First-principles data

Formula; Space group; Case; Functional; Result
Cu2YLaO4; P-3m1; -; DFT (PBEsol); "lowest optical phonon at the zone centre (negative if imaginary) 32.98 cm⁻¹; mean electronic relative permittivity 5.038; long-wavelength refractive index (mean over directions) 2.245; birefringence (extraordinary less ordinary index) -0.116"
NiPtHf2Ge2; R3m; using the Ti2PtNiGe2 cell parameters; DFT (PBEsol); lowest optical phonon at the zone centre (negative if imaginary) 97.51 cm⁻¹